{"formula": "scheelite-type BaWO4", "sg": "I41/a", "case": "(001) surface", "xc": "r2SCAN", "adsorption energy of H2O [eV]": -0.69}